Calculations on tetragonal LaAgOTe (P4/nmm) with TASK yield a computed direct–fundamental bandgap difference (TASK) of 0.09 eV. Calculations on cubic Rb2Sn2O3 (I2_13) with TASK yield a computed direct–fundamental bandgap difference (TASK) of 0.03 eV. With TASK, we obtain for epsilon-lutetium sesquisulfide a computed direct–fundamental bandgap difference (TASK) of 0.36 eV. With TASK, we obtain for trigonal ZnSi3As2 (P-3m1) a computed direct–fundamental bandgap difference (TASK) of 0.00 eV. Calculations on orthorhombic BeTi2O5 (Cmcm) with TASK yield a computed direct–fundamental bandgap difference (TASK) of 0.05 eV.